## orthorhombic TlCdSb (#62)
OFR2 results
electronic DOS in a window of about ±0.4 eV centered on the Fermi energy: 0.118 states/eV per atom

## monoclinic Y5W2S12 (#12)
PET-OMat-S (machine-learned potential) results
polycrystalline shear modulus in the Voigt-Reuss-Hill approximation: 27.73 GPa
Young's modulus E in the Hill approximation: 74.27 GPa
highest zone-center phonon frequency of the computed cell: 456.8 1/cm
Hill-averaged Poisson ratio: 0.339
aggregate compressional wave velocity VP: 4.994 km/s
isotropic aggregate VS: 2.463 km/s

## cubic Sc4C3 (#220), Rh_Sc center, 1-in-16 replacement
LAK results
remark: doubtful: it includes the strain energy of another functional's geometry
substitutional energy: 2.31 eV

## Ca2PdAu3In2 (P3m1), neutral Ca vacancy (14-fold site), 32-atom cell, from the pure elements
SevenNet-0 (machine-learned potential) results
E_form: 2.51 eV